compound, symmetry, method, valence spin splitting [meV], valence spin splitting coefficient α [eV Å], conduction spin splitting [meV], conduction spin splitting coefficient α [eV Å]
AgSbTeO6, P-31c, r2SCAN + SOC, 0.00, 0.00, 0.00, 0.00
Tl2Cu2SnBr6, C2/m, r2SCAN + SOC, 0.00, 0.00, 0.00, 0.00